Task: estimate the r2SCAN+rVV10 result for Nb₅Ni(010) (Cmmm) (13.2 Å thick film).
Answer: DOS within ~0.2 eV of EF 1.152 states/eV per atom

Task: estimate the hybrid DFT (HSE06) result for a neutral native P interstitial in Ga₆NP₃As₂ (Pm) (cell size N_atoms = 24).
Answer: calculated occupied-unoccupied gap 0.000 eV

Task: estimate the hybrid DFT (HSE06) result for SrCu(112̄0) (R3̄m) (8.5 Å thick film) (remark: doubtful).
Answer: DOS within ~0.2 eV of EF 0.392 states/eV per atom

Q: What does DFT (r2SCAN) give for Mo substituting for W in Hf2Ta2WC5 (R-3m) (1 in 4)?
A: The energy of substitution is -0.28 eV.

Q: What does PBEsol+DMFT give for a (001)-oriented slab of CoNi (~8 Å thick ({10-11} of the parent hexagonal lattice), outermost Co replaced by Mn)?
A: The calculated E_gap is 0.00 eV.

Q: What does rVV10 give for a sheet of Pt2SSe3 (Cm) (2 layers)?
A: The cleavage energy Ecl is 0.54 J/m².

Task: estimate the hybrid DFT (HSE06) result for the (10-10) surface of Ga6P5As (P31m) (11.6 Å film).
Answer: surface energy per unit area 0.74 J/m²

Task: estimate the DFT (PBEsol) result for substitutional Ni on the Cu site in Hf₄CuP (P4/mcc) (1 of 4 replaced).
Answer: energy of substitution -0.60 eV